DFT results

compound  system  theory  remark  quadrupole coupling C_Q of ⁶⁷Zn [MHz]  field-gradient asymmetry η
amorphous InGaZnO4 of low density (4.75 g/cm³)  Zn atom (bonded to 4 O; 2.51 Å from the defect) at interstitial H (charge +1; as a hydroxyl; nearest metals Ga at 2.4 Å, Zn at 2.5 Å, Zn at 2.7 Å, Zn at 2.7 Å and Zn at 3.2 Å)  r2SCAN  such values missed their lab check; a learned potential made the glass  24.6  0.24